Simulation summary

cubic Ag₃Ir (space group Pm3̄m, cubic)
functional: PBE
DOS near E_F (about ±0.4 eV): 0.780 states/eV per atom
unscreened plasma energy averaged over polarisation directions: 5.505 eV
orientation-averaged ρλ product: 8.771 10⁻¹⁶ Ω m²
enthalpy of mixing ΔH_mix with respect to pure Fm3̄m iridium and Fm3̄m silver: 411.3 meV atom⁻¹

orthorhombic Si₅C (space group Imm2, orthorhombic)
functional: LDA
DOS near E_F (about ±0.4 eV): 0.083 states/eV per atom

rhombohedral InAlAsSb (space group R3m, rhombohedral), Se_As center, with 25% selenium
functional: LAK
DOS near E_F (about ±0.4 eV): 0.383 states/eV per atom

tetragonal Ta₂Si (space group I4/mcm, tetragonal)
functional: PBE
DOS near E_F (about ±0.4 eV): 0.598 states/eV per atom

ScAl2P3 (space group P-6m2)
functional: LDA
remark: doubtful: the average over energy may be far from the value at the Fermi level itself, and can even change the other way
DOS near E_F (about ±0.4 eV): 0.251 states/eV per atom

tetragonal TiNbC₂ (space group P4/mmm, tetragonal)
functional: PBEsol
DOS near E_F (about ±0.4 eV): 0.299 states/eV per atom

orthorhombic TaNbCN (space group Pmm2, orthorhombic)
functional: r2SCAN+D3(BJ)
DOS near E_F (about ±0.4 eV): 0.497 states/eV per atom

rhombohedral Ir₄SiGe₃ (space group R3, rhombohedral), Ni_Si center, 1 of 4 replaced
functional: r2SCAN
DOS near E_F (about ±0.4 eV): 0.386 states/eV per atom

Fe3Ni2 (space group P4/mmm), Co substituting for Fe (site 3 of 4), 16.7% Co
functional: PBE
DOS near E_F (about ±0.4 eV): 0.916 states/eV per atom
spin polarisation near the Fermi level: -26.55 %
net magnetic moment of the simulation cell (spin only): 16.38 Bohr magnetons
largest single-site spin moment (m_max): 2.511 Bohr magnetons

InGaPSb (space group P3m1), under +2% of biaxial strain in the (0001) plane (on the ordered crystal's own axes)
functional: PBEsol
DOS near E_F (about ±0.4 eV): 0.157 states/eV per atom

tetragonal TaTiN₂ (space group P4/mmm, tetragonal)
functional: r2SCAN+rVV10
DOS near E_F (about ±0.4 eV): 0.420 states/eV per atom

PbGe7 (space group P3m1), neutral Ge vacancy (site 3 of 7), 32-atom cell
functional: LAK
remark: doubtful
DOS near E_F (about ±0.4 eV): 0.211 states/eV per atom

trigonal SnPtSe₄ (space group P3̄m1, trigonal), neutral Sn_Se center (next to 3 Sn), 24-atom host supercell
functional: rev-vdW-DF2
DOS near E_F (about ±0.4 eV): 0.233 states/eV per atom

monoclinic HfZrMo₂S₈ (space group Pm, monoclinic)
functional: PBE
remark: doubtful
DOS near E_F (about ±0.4 eV): 0.175 states/eV per atom

monoclinic Ti₃Co₄Al₅ (space group Pm, monoclinic), neutral Al_Ti center (site 2 of 3), 24-atom host supercell
functional: r2SCAN
DOS near E_F (about ±0.4 eV): 0.622 states/eV per atom

trigonal TaNbC₂ (space group P3̄m1, trigonal)
functional: rev-vdW-DF2
DOS near E_F (about ±0.4 eV): 0.334 states/eV per atom

YB2C2 (space group P4/mbm), Ta substituting for Y, 1 in 8
functional: LDA+SOC
DOS near E_F (about ±0.4 eV): 0.151 states/eV per atom

hexagonal Zr₃C (space group P6₃22, hexagonal)
functional: PBE
DOS near E_F (about ±0.4 eV): 0.994 states/eV per atom

tetragonal W₃Mo₂ (space group I4/mmm, tetragonal)
functional: PBEsol
remark: doubtful
DOS near E_F (about ±0.4 eV): 0.529 states/eV per atom

rhombohedral TiTaSi₂ (space group R3̄m, rhombohedral)
functional: PBEsol
DOS near E_F (about ±0.4 eV): 0.562 states/eV per atom

cubic Ru₂CoSn (space group Fm3̄m, cubic), neutral Sn_Co center, 32-atom host supercell
functional: PBEsol
DOS near E_F (about ±0.4 eV): 1.199 states/eV per atom
spin polarisation near the Fermi level: -24.21 %
net magnetic moment of the simulation cell (spin only): 19.16 Bohr magnetons
largest single-site spin moment (m_max): 1.860 Bohr magnetons

A15 Nb3Ge (space group Pm-3n)
functional: RPBE
remark: doubtful
DOS near E_F (about ±0.4 eV): 1.050 states/eV per atom

orthorhombic WMoC₂ (space group Pmm2, orthorhombic)
functional: PW91
DOS near E_F (about ±0.4 eV): 0.190 states/eV per atom

monoclinic ZrTi₃Si₃Ge (space group Pm, monoclinic), Sb_Si center (site 2 of 3), doped with 16.7% antimony, biaxially strained by +2.4% in the ordered crystal's own (001) plane
functional: revPBE
DOS near E_F (about ±0.4 eV): 0.529 states/eV per atom

TaSe₂, two-dimensional crystal
functional: PBE
remark: doubtful
DOS near E_F (about ±0.4 eV): 0.476 states/eV per atom

trigonal Sn₂S₂SeTe (space group P3m1, trigonal), ε_biaxial = +1%, strain plane (0001) in the ordered-cell basis
functional: r2SCAN+rVV10
DOS near E_F (about ±0.4 eV): 0.202 states/eV per atom

lautite (CuAsS), Zn_Cu center, with 25% zinc
functional: PBEsol
DOS near E_F (about ±0.4 eV): 0.132 states/eV per atom

orthorhombic WPtPd (space group Imm2, orthorhombic), ε_biaxial = -1.2%, strain plane (001) in the ordered-cell basis
functional: r2SCAN
DOS near E_F (about ±0.4 eV): 0.498 states/eV per atom

Cd3MgSe4 (space group R-3m), neutral Se vacancy (next to 6 Cd), 32-atom cell
functional: PBEsol
DOS near E_F (about ±0.4 eV): 0.120 states/eV per atom

monoclinic Hf₃TiN₂ (space group Cc, monoclinic), Nb_Ti center, 1 of 6 replaced
functional: PBE
DOS near E_F (about ±0.4 eV): 0.464 states/eV per atom

hexagonal NbW₂SnS₈ (space group P6̄m2, hexagonal), Te_S center (site 2 of 4), 1 of 24 replaced
functional: r2SCAN+rVV10
DOS near E_F (about ±0.4 eV): 0.213 states/eV per atom

Pt2Ni2GeSi3 (space group Pm), neutral Si vacancy (next to 2 Ni, 4 Pt and 2 Si), 32-atom cell
functional: PBEsol
DOS near E_F (about ±0.4 eV): 0.277 states/eV per atom